Simulation summary

[HSE06] orthorhombic Nb₅B₆ (niobium boride) in #65, a < b setting (remark: not checked against measurements): G/A (ballistic) across (001) = 0.557 ×10¹⁵ S/m², G/A (ballistic) across (100) = 0.608 ×10¹⁵ S/m², G/A (ballistic) across (010) = 0.563 ×10¹⁵ S/m², G/A (ballistic) across (110) = 0.608 ×10¹⁵ S/m², G/A (ballistic) across (101) = 0.572 ×10¹⁵ S/m², G/A (ballistic) across (011) = 0.556 ×10¹⁵ S/m²